Q: What does r²SCAN give for Pt2YLiGe2 [#164]?
A: The volume per atom is 18 Å³/atom.

Task: estimate the r²SCAN result for W2Si [#70].
Answer: volume per atom 14 Å³/atom

Task: estimate the r²SCAN result for IrCu3La6Sr2O16 [#12].
Answer: volume per atom 14 Å³/atom

Task: estimate the r²SCAN+rVV10 result for PuBa2S6 [#137].
Answer: volume per atom 26 Å³/atom

Task: estimate the r²SCAN result for IrRhSc2 [#123].
Answer: volume per atom 17 Å³/atom

Task: estimate the r²SCAN result for GaFeMnNb [#216].
Answer: volume per atom 14 Å³/atom

Q: What does r²SCAN+rVV10 give for YOAt [#129]?
A: The volume per atom is 25 Å³/atom.

Task: estimate the r²SCAN+U result for TiBa2O3F [#129].
Answer: volume per atom 16 Å³/atom